Task: estimate the DFT (r2SCAN) result for Zn2HfSnO6 (space group R3, rhombohedral) (under 4 GPa pressure).
Answer: lattice constant a 5.247 Å, lattice constant c 14.06 Å, density 7.785 g/cm³ and mean distance to the nearest neighbour 1.992 Å

Q: What does DFT (PBEsol) give for Co3In2Te2 (space group R-3m, rhombohedral) (FM)?
A: The lattice constant a is 5.390 Å, the lattice constant c is 15.19 Å, the density is 8.625 g/cm³ and the mean distance to the nearest neighbour is 2.540 Å.

Task: estimate the DFT (PBEsol) result for Sr2TiSnO6 (space group P4/mmm) (at 4 GPa).
Answer: lattice constant a 5.581 Å, lattice constant c 3.963 Å, density 5.889 g/cm³, mean distance to the nearest neighbour 2.114 Å and mean distance from the Sr site to its 12 nearest neighbours 2.795 Å

Task: estimate the DFT (PBE) result for MgCdZn2S4 (space group P3m1, trigonal).
Answer: lattice constant a 3.977 Å, lattice constant c 13.06 Å, density 3.673 g/cm³ and mean distance to the nearest neighbour 2.399 Å